Simulation summary

[WC] tin platinum oxide SnPt₃O₈ (space group C2/m, monoclinic): hole mass (harmonic mean over directions) = 1.454 m_e, energy of mixing from PtO2 and SnO2 in the Pnnm structure = 24.03 meV/atom
[HLE16] magnesium cadmium hafnium oxide Mg₃Cd₃HfO₈ (space group C2/m, monoclinic) (remark: doubtful): hole mass (harmonic mean over directions) = 1.040 m_e
[SCAN+rVV10] Br₂FrK₂ORb (space group I4mm, tetragonal) (remark: doubtful): hole mass (harmonic mean over directions) = 1.735 m_e
[r2SCAN+D3(BJ)-ATM] RbCdInCl6 (space group P312) (remark: doubtful): hole mass (harmonic mean over directions) = 6.851 m_e